When Ca8Bi3AsO2 (Amm2) is calculated with EV93, the mean electron mass is 0.24 electron masses.
We ran DFT (r2SCAN) on K₂SBr₅Cl (I4mm) and found that its mean electron mass is 0.37 electron masses.
When Fr₅AuBr₄ (I4/mmm) is calculated with HISS, the mean electron mass is 0.41 electron masses.
When Cd4Mg3ZnS2Te6 (Cm) is calculated with DFT (PBEsol), the mean electron mass is 0.12 electron masses.
When CsLi₂Sb (Pmmn) is calculated with DFT (r2SCAN), the mean electron mass is 0.28 electron masses.
We ran AM05 on Cu₃VSeS₃ (R3m) and found that its mean electron mass is 1.65 electron masses.
We ran DFT (PBEsol) on Zn4SeTe2S (Cm) and found that its mean electron mass is 0.11 electron masses.
When Mg₂SnSiAs₄ (I-4) is calculated with MS2, the mean electron mass is 0.14 electron masses.
When disodium diselenide (NaSe) (P6₃/mmc) is calculated with hybrid DFT (HSE06), the mean electron mass is 0.35 electron masses.
We ran SOGGA on BeZn₂STe₂ (P6₃mc) and found that its mean electron mass is 0.16 electron masses.
When a 2D sheet of CaTlI₃ (P2₁/m) (4L) is calculated with r²SCAN+rVV10, the mean electron mass is 0.94 electron masses.
We ran DFT (r2SCAN) on InGeI₃ (Cmcm) and found that its mean electron mass is 0.33 electron masses.